GFN1-xTB (tight binding) run on Pb4CdSe5 (R-3m) finished: minimum optical phonon frequency ω_min at the Γ point (imaginary modes negative) = 39.84 cm-1
r²SCAN run on ordered Sc0.5Al0.5N (P4/mmm), biaxially strained by -1.2% in the (001) plane finished: minimum optical phonon frequency ω_min at the Γ point (imaginary modes negative) = 16.25 cm-1
GGA-PBEsol run on La2Mn2O3S2 (I4/mmm) (remark: not the ground state) finished: minimum optical phonon frequency ω_min at the Γ point (imaginary modes negative) = 69.87 cm-1
GGA-PBEsol run on ordered Sr0.5Ca0.5O2 (C2), +3% biaxial (001) strain at constant perpendicular cell length finished: minimum optical phonon frequency ω_min at the Γ point (imaginary modes negative) = 123.3 cm-1
HSE run on CsHg2 (Imma) (remark: doubtful: it relaxed to a cell whose proportions differ from the given one's by over 8%) finished: minimum optical phonon frequency ω_min at the Γ point (imaginary modes negative) = 12.17 cm-1
WC run on wurtzite Si0.5Ge0.5, at 4 GPa finished: minimum optical phonon frequency ω_min at the Γ point (imaginary modes negative) = 57.85 cm-1
PET-OMat-S (machine-learned potential) run on ScGa2Al2N5 (R3m), biaxially strained by -1% in the (0001) plane finished: minimum optical phonon frequency ω_min at the Γ point (imaginary modes negative) = 68.84 cm-1
GGA-PBEsol run on Cd5SSe3Te (Imm2) finished: minimum optical phonon frequency ω_min at the Γ point (imaginary modes negative) = 29.39 cm-1, lattice thermal conductivity (κ_xx + κ_yy + κ_zz)/3 at room temperature = 4.181 W/(m K), orientation-averaged phonon thermal conductivity at room temperature for isotopically pure material = 4.239 W/(m K)
GGA-PBEsol run on Ti3NiN (Cmcm) finished: minimum optical phonon frequency ω_min at the Γ point (imaginary modes negative) = 143.0 cm-1
GGA-PBEsol run on Au2ZnSiS4 (I-42m) finished: minimum optical phonon frequency ω_min at the Γ point (imaginary modes negative) = -42.02 cm-1
HSEsol run on TiNb4 (C2/m) finished: minimum optical phonon frequency ω_min at the Γ point (imaginary modes negative) = 78.34 cm-1
r²SCAN run on V5Mo (P-3m1), biaxially strained by -1.2% in the (0001) plane finished: minimum optical phonon frequency ω_min at the Γ point (imaginary modes negative) = 186.8 cm-1
GFN1-xTB (tight binding) run on ordered Si0.5Ge0.125Sn0.375 (Pmm2), biaxially strained by -0.8% in the (010) plane finished: minimum optical phonon frequency ω_min at the Γ point (imaginary modes negative) = 28.09 cm-1
GGA-PBEsol run on ordered Nb0.5Ta0.5Mo2 (Cmmm) finished: minimum optical phonon frequency ω_min at the Γ point (imaginary modes negative) = 163.2 cm-1, EPC constant λ = 0.215, electronic MFP λ_e (T = 300 K) = 21.26 nm
r²SCAN run on K2PdSe2 (Cmc2_1), using the K2PdS2 cell parameters finished: minimum optical phonon frequency ω_min at the Γ point (imaginary modes negative) = 20.64 cm-1, average high-frequency dielectric constant = 5.805, polarization-averaged long-wavelength refractive index = 2.409
GGA-PBEsol run on AlN (F-43m), -1.5% uniaxial strain along [111] finished: minimum optical phonon frequency ω_min at the Γ point (imaginary modes negative) = 657.8 cm-1, lattice thermal conductivity (κ_xx + κ_yy + κ_zz)/3 at room temperature = 298.8 W/(m K), lattice contribution to the thermal conductivity normal to the c axis at room temperature = 293.8 W/(m K), lattice thermal conductivity parallel to c (300 K) = 309.0 W/(m K), orientation-averaged phonon thermal conductivity at room temperature for isotopically pure material = 299.4 W/(m K) [expt.: AlN (P63mc): thermal conductivity 2.5 W/(cm K) (single crystal, 300 K, grown by sublimation); unstrained AlN (P63mc): thermal conductivity 170 W/(m K) (packaging material); unstrained AlN (phase not stated): thermal conductivity 180 W/(m K) (ceramic, sintered with 8% Y2O3, yttrium aluminate second phase)]
MACE-MPA-0 (machine-learned potential) run on B5Bi2As2Sb (R3m), biaxially strained by +2% in the (0001) plane finished: minimum optical phonon frequency ω_min at the Γ point (imaginary modes negative) = 42.27 cm-1
GGA-PBEsol run on Sc4PAsBi2 (P2/m), at 1 GPa finished: minimum optical phonon frequency ω_min at the Γ point (imaginary modes negative) = 64.93 cm-1
r²SCAN run on zinc sulphide (ZnS) (P3m1) finished: minimum optical phonon frequency ω_min at the Γ point (imaginary modes negative) = 33.87 cm-1
MACE-MPA-0 (machine-learned potential) run on CdHgZn2S4 (R3m), uniaxial [11-20] strain of -4.5%, laterally clamped finished: minimum optical phonon frequency ω_min at the Γ point (imaginary modes negative) = 21.11 cm-1
GGA-PBEsol run on Sr6PbO8 (Fm-3m) finished: minimum optical phonon frequency ω_min at the Γ point (imaginary modes negative) = 71.60 cm-1, average high-frequency dielectric constant = 3.884, polarization-averaged long-wavelength refractive index = 1.971, birefringence (n_e − n_o) = 0.000
GGA-PBEsol run on Hg2V2O7 (C2/m) finished: minimum optical phonon frequency ω_min at the Γ point (imaginary modes negative) = 47.88 cm-1, average high-frequency dielectric constant = 5.740, polarization-averaged long-wavelength refractive index = 2.396
HSE run on SrPbF6 (R-3m) finished: minimum optical phonon frequency ω_min at the Γ point (imaginary modes negative) = -59.13 cm-1
r2SCAN+D3(BJ) run on Ti4S5Te3 (P3m1) finished: minimum optical phonon frequency ω_min at the Γ point (imaginary modes negative) = 16.19 cm-1
GGA-PBEsol run on ZrRuAl2 (F-43m) finished: minimum optical phonon frequency ω_min at the Γ point (imaginary modes negative) = 161.1 cm-1, lattice thermal conductivity (κ_xx + κ_yy + κ_zz)/3 at room temperature = 6.404 W/(m K), orientation-averaged phonon thermal conductivity at room temperature for isotopically pure material = 6.486 W/(m K)
SG4 run on Hf2ZrRh (P4/mmm), +0.8% uniaxial strain along [110] finished: minimum optical phonon frequency ω_min at the Γ point (imaginary modes negative) = 81.40 cm-1
SevenNet-0 (machine-learned potential) run on ReIn (P6/mmm) finished: minimum optical phonon frequency ω_min at the Γ point (imaginary modes negative) = -62.98 cm-1
GFN1-xTB (tight binding) run on Ga4P3Sb (Amm2) finished: minimum optical phonon frequency ω_min at the Γ point (imaginary modes negative) = 35.78 cm-1
SevenNet-l3i5 (machine-learned potential) run on silver hexafluoroantimonate (AgSbF6) (R-3) finished: minimum optical phonon frequency ω_min at the Γ point (imaginary modes negative) = 49.53 cm-1
GGA-PBEsol run on Mg6PtIn2 (P-62m) finished: minimum optical phonon frequency ω_min at the Γ point (imaginary modes negative) = 48.67 cm-1
HSE run on NaLiCd3O4 (Cm) finished: minimum optical phonon frequency ω_min at the Γ point (imaginary modes negative) = 55.52 cm-1
PET-OMat-S (machine-learned potential) run on CaSc2Ir3 (P4/mmm) finished: minimum optical phonon frequency ω_min at the Γ point (imaginary modes negative) = 73.02 cm-1